Computed values

Formula  Symmetry  Case  Theory  Result
BiSb5Se9  -  sheet, +2.4% uniaxial strain in its plane, at right angles to a shortest lattice vector, other dimensions held  PET-OMAD-S (machine-learned potential)  energy relative to the unstrained cell 2.418 meV/atom; uniaxial stress, positive in tension 1.132 N/m
orthorhombic PtNiSi2  Pmn2_1, orthorhombic  (100) plane strained biaxially by +1.6%  GGA-PBE  density of states within about 0.2 eV of the Fermi level 0.321 states/eV per atom; energy relative to the unstrained cell 4.103 meV/atom; mean in-plane stress, positive in tension 2.690 GPa